Computed values

Q: What does PBEsol give for Co_Ni in LaSc₂Ni (P4/mmm) (1 in 8)?
A: The average DOS within approximately ±0.4 eV of the Fermi level is 1.126 states/eV per atom.

Task: estimate the r2SCAN result for Sb_Te (next to 2 Nb and 1 V) in a sheet of Nb₃VTe₈ (12.5% Sb) (remark: not the ground state).
Answer: average DOS within approximately ±0.4 eV of the Fermi level 0.524 states/eV per atom, spin polarization near EF 19.10 %, M_tot per cell 2.56 Bohr magnetons and max. atomic spin moment ms 1.959 Bohr magnetons

Q: What does r2SCAN+rVV10 give for V substituting for Cr in HfNbCr4 (F-43m) (1 in 16)?
A: The average DOS within approximately ±0.4 eV of the Fermi level is 0.604 states/eV per atom.

Q: What does r2SCAN give for Ni_Cu in Y₂Rh₃Cu (R-3m) (1 in 4)?
A: The average DOS within approximately ±0.4 eV of the Fermi level is 0.704 states/eV per atom.

Task: estimate the r2SCAN result for neutral Al_Rh in RuRhAl₂ (Fm-3m) (32-atom cell) (remark: doubtful).
Answer: average DOS within approximately ±0.4 eV of the Fermi level 0.226 states/eV per atom

Task: estimate the r2SCAN result for neutral V_Si in BaAu₂GaSi (P4/nmm) (30-atom cell).
Answer: average DOS within approximately ±0.4 eV of the Fermi level 0.417 states/eV per atom

Task: estimate the PBEsol result for P_O (next to 2 Cu) in dicalcium cuprate (Ca₂CuO₃) (Immm) (1 in 15).
Answer: average DOS within approximately ±0.4 eV of the Fermi level 0.213 states/eV per atom

Q: What does r2SCAN+D3(BJ)-ATM give for Mg2Ir5B2Ge (P4/mbm)?
A: The average DOS within approximately ±0.4 eV of the Fermi level is 0.144 states/eV per atom.

Q: What does r2SCAN give for neutral V_O (next to 4 Ga) in ZnGa₅O₈ (I-4m2) (28-atom cell)?
A: The average DOS within approximately ±0.4 eV of the Fermi level is 0.035 states/eV per atom.

Q: What does HSE06 give for BaPtSn3 (I4mm)?
A: The average DOS within approximately ±0.4 eV of the Fermi level is 0.288 states/eV per atom.

Task: estimate the PBEsol result for Sr substituting for La (site 1 of 2) in CaLa5S8 (I-4) (1 in 10).
Answer: average DOS within approximately ±0.4 eV of the Fermi level 0.461 states/eV per atom

Q: What does PBEsol give for Ca2Au3Zn6 (P-62m) (remark: doubtful)?
A: The average DOS within approximately ±0.4 eV of the Fermi level is 0.370 states/eV per atom.